Crystal, Method, Remark, "log10(k∞,max/s⁻¹) at 200 °C", "log10(k∞,max/s⁻¹) at 300 °C", "log10(k∞,max/s⁻¹) at 400 °C"
gas-phase reaction Ir(EtCp)(CO)2 → Ir(EtCp)(CO) + CO, a collision-limit estimate on CCSD(T)//PBE0-D3(BJ), not checked against measurements; a ground state's spin is unsure, -12.4, -7.0, -3.2
gas-phase reaction MoH5 → MoH4 + H, a collision-limit estimate on PBE0-D3(BJ), not checked against measurements, -6.8, -2.9, -0.1